compound  space group  case  functional  result
tetragonal Lu₂IrCo  No. 123  P = 5 GPa  r2SCAN  total magnetic moment per atom 0.1 Bohr magnetons per atom
monoclinic In₃NSb₂  No. 8  -  PBEsol  volumetric mass density 7.128 g/cm3; average nearest-neighbor distance ⟨d_NN⟩ 2.408 Å; lattice parameter b 5.687 Å; lattice parameter c 8.032 Å; average N-site bond length (6 nearest neighbors) 2.633 Å